First-principles data

hybrid DFT (HSE06) gives a neutral Li interstitial in CoBiAsO5 [P-1] (32-atom cell, from the pure elements) (remark: doubtful: it includes the strain energy of another functional's geometry) an E_form of 0.35 eV. rVV10 predicts that an I_{Cl}⁰ center (site 2 of 3) in ordered BeCl1.5I0.5 [Cm, monoclinic] (36-atom cell, chemical potentials of the pure elements) has an E_form of 1.23 eV. PET-OMat-S (machine-learned potential) gives a neutral Mo-on-V antisite (site 1 of 2) in V2ReMoS8 [Pmm2] (24-atom cell, from the pure elements) (remark: doubtful: it includes the strain energy of another functional's geometry) an E_form of -0.04 eV. DFT-PBEsol gives an Al_{Ag}⁰ center in VAgAl2 [P4/mmm, tetragonal] (32-atom cell, chemical potentials of the pure elements) an E_form of 0.78 eV.